At the r²SCAN shifted to the HSE06 gap level, Na2YRhO4 in P2/m, monoclinic shows an onset of direct absorption at 1 per μm of 3.26 eV, a theoretical onset above band gap of 0.36 eV, an onset of direct absorption at 10 per μm of 3.97 eV, a direct absorption at 589 nm of 0.00 per μm and an efficiency of an ideal solar cell 0.5 μm thick by direct absorption of 2.1 %.
According to r2SCAN, Sr3InAlO6 in R-3c, rhombohedral has a quadrupole coupling size (In) of 219 MHz, a highest NQR line (In) of 36.5 MHz, a field gradient Vzz (Al) of -0.34 ×10²¹ V/m², a field gradient's asymmetry (Al) of 0.00, a quadrupole coupling size (Al) of 1.20 MHz and a highest NQR line (Al) of 0.360 MHz.
At the HSE06 level, InTiVI6 in C2, monoclinic shows a theoretical band gap of 1.43 eV.
According to r2SCAN, Pt2Cu3Zn8 in C2/m, monoclinic has a plasma frequency of 5.07 eV, a rms Fermi velocity of 7.01 ×10⁵ m/s, a resistivity times mean free path of 14.3 ×10⁻¹⁶ Ω m², a lowest plasma frequency of 4.81 eV, a highest plasma frequency of 5.23 eV and a resistivity times mean free path along best axis of 13.5 ×10⁻¹⁶ Ω m².
According to r2SCAN, Ti6Pd5Al in Immm, orthorhombic has a net magnetic moment of 0.00 μB per atom.
According to r²SCAN+rVV10 shifted to the HSE06 gap, TlInPaBr6 in P-31c, trigonal has a refractive index at long wavelengths of 1.87, an electronic permittivity of 3.48, a refractive index at 589 nm of 1.91, a birefringence at long wavelengths of 0.070, a birefringence at 589 nm of 0.077 and a Abbe number of 28.
At the r2SCAN level, HfTa3Mn8 in P3m1 shows a mean Bader basin volume (Hf) of 14.1 Å³, a mean Bader basin volume (Ta) of 16.9 Å³ and a mean Bader basin volume (Mn) of 13.7 Å³.
At the r2SCAN level, Ti3Ga5 in Pmmm, orthorhombic shows a bulk modulus of 118 GPa.
According to r2SCAN, VCrMnGa in F-43m, cubic has an electrons per atom (filled shells, V 3d) of 3.9, a band centre from the Fermi level (filled shells, V 3d) of -2.22 eV, an electrons per atom (filled shells, Cr 3d) of 5.2, a band centre from the Fermi level (filled shells, Cr 3d) of -2.22 eV, an electrons per atom (filled shells, Mn 3d) of 5.8 and a band centre from the Fermi level (filled shells, Mn 3d) of -2.66 eV.
At the r2SCAN level, MnInZrSe3 in Cmcm, orthorhombic shows a largest spin moment within a sphere of 3.91 μB.
According to r2SCAN, AsP2O7 in P1, triclinic has a mean Bader charge (As) of 2.54 e, a mean Bader charge (P) of 3.88 e and a mean Bader charge (O) of -1.47 e.
At the r2SCAN level, RhZn4 in I4/m, tetragonal shows a states at the Fermi level of 0.31 per eV per atom.
According to r2SCAN, Sr2ZnGa7 in P-4m2 has a mean Bader charge (Sr) of 1.37 e, a mean Bader charge (Zn) of -0.15 e and a mean Bader charge (Ga) of -0.37 e.
According to r2SCAN, La6Ag5 in Immm, orthorhombic has a reflectance (450 nm) of 47 %, a reflectance (550 nm) of 50 %, a reflectance (633 nm) of 58 % and a reflectance (650 nm) of 59 %.
According to r2SCAN, rubidium metatitanate in Cmce, orthorhombic has a mean electron effective mass of 2.60 electron masses.
According to r2SCAN, ZrTi3Zn4 in P4/mmm, tetragonal has an electrons per atom (filled shells, Zr 4d) of 3.7, a band centre from the Fermi level (filled shells, Zr 4d) of -1.84 eV, an electrons per atom (filled shells, Ti 3d) of 3.2, a band centre from the Fermi level (filled shells, Ti 3d) of -1.38 eV, an electrons per atom (filled shells, Zn 3d) of 9.9 and a band centre from the Fermi level (filled shells, Zn 3d) of -7.33 eV.
At the r2SCAN level, SmAsSe in P4/nmm, tetragonal shows an electrons per atom (filled shells, Sm 5d) of 2.0, an electrons per atom (filled shells, As 4s) of 1.7, a band centre from the Fermi level (filled shells, As 4s) of -10.35 eV, an electrons per atom (filled shells, As 4p) of 3.4, a band centre from the Fermi level (filled shells, As 4p) of -2.58 eV and an electrons per atom (filled shells, Se 4p) of 4.6.
At the r2SCAN level, 119Sn Mössbauer spectroscopy of CaAg9Sn2 in R-3m, rhombohedral shows an isomer shift against CaSnO3 or SnO2 (Sn) of 2.65 mm/s, a quadrupole splitting (Sn) of 0.32 mm/s, a field gradient Vzz (Sn) of -3.86 ×10²¹ V/m² and a field gradient's asymmetry (Sn) of 0.00.
According to r2SCAN, Ti2IrPt in Cmmm, orthorhombic has a mean Bader charge (Ti) of 1.47 e, a mean Bader charge (Ir) of -1.50 e and a mean Bader charge (Pt) of -1.44 e.
According to r²SCAN+rVV10, K2NaGaSb2 in Ibam, orthorhombic has a hole mass (along a) of 0.44 m_e, a hole mass (along c) of 1.2 m_e and a hole mass (along b) of 9.6 m_e.
According to r2SCAN, ScNi5Al7 in Imm2, orthorhombic has a wavelength (dip in reflectance) of 400 nm and a reflectance (dip in reflectance) of 46 %.
According to r2SCAN, La5Ru2Pt2 in Cmce, orthorhombic has a unscreened plasma energy of free electrons of 2.24 eV, a least unscreened plasma energy over polarisations of 2.14 eV, a lowest plasmon of 11.21 eV, a plasmonic quality −ε1/ε2 at 633 nm of 0.13, a sunlight absorbed by an opaque piece of 39 % and a daylight through a 10 nm film of 19 %.
According to r²SCAN+rVV10, KHPo in Pm, monoclinic has a colour CIELAB (L*) of 68, a colour CIELAB (a*) of -6, a colour CIELAB (b*) of 16 and a colour CIELAB (C*) of 17.
At the r²SCAN+U level, Tl2NpI2Br4 in C2/m, monoclinic shows a formation energy of -1.25 eV per atom.
According to HSE06, Sr2LaPaBi4 in P2/m, monoclinic has a theoretical band gap of 0.45 eV.
At the HSE06 level, Rb2LiGdBr6 in Fm-3m, cubic shows a theoretical band gap of 5.09 eV.
At the r2SCAN level, BaSr2CaCu in P4/mmm shows a mean Bader basin volume (Ba) of 40.8 Å³, a mean Bader basin volume (Sr) of 32.6 Å³, a mean Bader basin volume (Ca) of 81.1 Å³ and a mean Bader basin volume (Cu) of 48.7 Å³.
At the r2SCAN level, Ba5RhAg in P2_1/m, monoclinic shows a mean Bader basin volume (Ba) of 46.2 Å³, a mean Bader basin volume (Rh) of 44.0 Å³ and a mean Bader basin volume (Ag) of 53.2 Å³.
At the r2SCAN level, Ba5Ru2O9Br2 in P6_3/mmc, hexagonal shows a bulk over shear modulus of 2.20, a longitudinal sound speed of 3.99 km/s, a transverse sound speed of 2.12 km/s, a mean sound speed of 2.37 km/s, a Debye temperature of 255 K and a minimum lattice thermal conductivity of 0.60 W/(m K).
According to r2SCAN, NaAg5F8 in C2 has an electron mass (along b) of 6.8 m_e, an electron mass (at 2° from c) of 10 m_e and an electron mass (at 2° from the normal to the bc plane) of 12 m_e.
At the r²SCAN+rVV10 level, Ba4P in Fdd2, orthorhombic shows an electrons per atom (filled shells, Ba 5p) of 6.0, a band centre from the Fermi level (filled shells, Ba 5p) of -14.55 eV, an electrons per atom (filled shells, P 3p) of 5.0 and a band centre from the Fermi level (filled shells, P 3p) of -2.18 eV.
At the r²SCAN+rVV10 level, C20H13BrO5 in P-1, triclinic shows an electron mass (along a) of 4.5 m_e and an electron mass (at 8° from c) of 15 m_e.